Q: What does r²SCAN with HSE06 band edges give for Cl on O's site in Ge3O4 (P42/mbc) (site 8g at 0.33 0.83 0.25)?
A: The number of unpaired spins in charge state +1 is 0.00, the number of unpaired spins in charge state 0 is 1 and the number of unpaired spins in charge state -1 is 0.00.

Q: What does r²SCAN+rVV10 with HSE06 band edges give for N on Se's site in chalcopyrite AgGaSe2 (I-42d) (remark: further charges may be stable)?
A: The number of unpaired spins in charge state 0 is 1 and the number of unpaired spins in charge state -1 is 0.00.

Task: estimate the r²SCAN with HSE06 band edges result for the point defect Pd_i in Na2PdO2 (Immm, No. 71) (remark: further charges may be stable).
Answer: number of unpaired spins in charge state +1 1 and number of unpaired spins in charge state 0 0.00

Q: What does r²SCAN+rVV10 with HSE06 band edges give for S vacancy in NaInSnS4 (I-4)?
A: The number of unpaired spins in charge state +2 is 0.00, the number of unpaired spins in charge state 0 is 0.00, the number of unpaired spins in charge state -1 is 1 and the number of unpaired spins in charge state -2 is 0.00.

Q: What does r²SCAN with HSE06 band edges give for the point defect Cl_O in tetragonal scheelite LuNbO4?
A: The number of unpaired spins in charge state +1 is 0.00, the number of unpaired spins in charge state 0 is 1 and the number of unpaired spins in charge state -1 is 0.00.

Task: estimate the r²SCAN with HSE06 band edges result for N on O's site in Ba2MgB6O12 (R-3) (site 18f at 0.05 0.22 0.41).
Answer: number of unpaired spins in charge state +1 0.00, number of unpaired spins in charge state 0 1 and number of unpaired spins in charge state -1 0.00

Q: What does r²SCAN+rVV10 with HSE06 band edges give for the point defect N_S in HgCd3S4 (P-43m, No. 215) (remark: further charges may be stable)?
A: The number of unpaired spins in charge state +3 is 2, the number of unpaired spins in charge state +2 is 1 and the number of unpaired spins in charge state -1 is 0.00.

Q: What does r²SCAN with HSE06 band edges give for the point defect Al_Si in cuspidine (Ca4Si2O7F2) (site multiplicity 4, Wyckoff letter e, coordinates 0.23 0.19 0.63)?
A: The number of unpaired spins in charge state 0 is 1 and the number of unpaired spins in charge state -1 is 0.00.

Q: What does r²SCAN+rVV10 with HSE06 band edges give for interstitial Te in ZnBeTe2 (Pmn21) (remark: further charges may be stable)?
A: The number of unpaired spins in charge state +1 is 1, the number of unpaired spins in charge state 0 is 0.00 and the number of unpaired spins in charge state -2 is 0.00.

Task: estimate the r²SCAN with HSE06 band edges result for In vacancy in CuMg2InS4 (I-42m) (remark: further charges may be stable).
Answer: number of unpaired spins in charge state +2 1, number of unpaired spins in charge state +1 0.00, number of unpaired spins in charge state -1 2, number of unpaired spins in charge state -2 1 and number of unpaired spins in charge state -3 0.00

Task: estimate the r²SCAN with HSE06 band edges result for vanadium at the Ta position in hexagonal perovskite Ba5Ta4O15 (2c site (0, 0, 0.31)).
Answer: number of unpaired spins in charge state +3 1, number of unpaired spins in charge state +2 0.00, number of unpaired spins in charge state 0 0.00 and number of unpaired spins in charge state -1 1

Q: What does r²SCAN+rVV10 with HSE06 band edges give for the point defect Cu_i in Cu3TaTe4 (P-43m, No. 215)?
A: The number of unpaired spins in charge state +1 is 0.00 and the number of unpaired spins in charge state 0 is 1.